| Compound | Case | Functional | Remark | Binding energy (positive if bound) relative to interstitial H 6.0 Å into the amorphous InGaZnO4, Fermi level at mid-gap of amorphous InGaZnO4 [eV] | Binding energy (positive if bound) relative to interstitial H 6.0 Å into the amorphous InGaZnO4, Fermi level at the CBM of amorphous InGaZnO4 [eV] |
|---|---|---|---|---|---|
| Fe on Ga's site with added H near the interface of amorphous SiO2 on amorphous InGaZnO4 | 2.6 Å into the amorphous InGaZnO4 from interface 1 | DFT-HSE06 | one site in one model; not checked against measurements | 0.07 | 0.07 |